Simulation summary

Formula; Symmetry; System; Theory; Remark; Smallest-magnitude principal value of the ⁶⁷Zn hyperfine tensor [MHz]; Principal component of A(⁶⁷Zn) with the second-largest absolute value [MHz]; ⁶⁷Zn A-tensor principal value (largest by magnitude) [MHz]
wurtzite AlN; P63mc; Ti on Al's site next to Zn on Al's site, charge -1, spin 1/2, about Cs symmetry, nucleus: Zn with 4 N at 2.00 to 2.05 Å, part of the defect, 2.95 Å from the atom with the most spin; HSE; the isotropic part lacks core polarization; -0.05; -0.52; -1.14
zinc(II) oxide; -; Ag-vacancy pair (Ag_Zn–V_Zn), charge 0, spin 1/2, about Cs symmetry, nucleus: Zn with 4 O at 1.94 to 2.01 Å, 2.01 Å from the atom with the most spin; HSE; the isotropic part lacks core polarization; -15.6; -16.3; -20.5